formula  system  functional  iridium 4f7/2 electron binding energy below the Fermi level after calibration against a single experimental peak [eV]  ΔBE(Ir 4f7/2) vs. the substrate peak [eV]
clean Ir(111)  surface Ir atom (bonded to 9 Ir; level with the surface's top heavy atom; one of 16 alike)  PBEsol ΔSCF on r2SCAN+rVV10 geometries  60.35  -0.46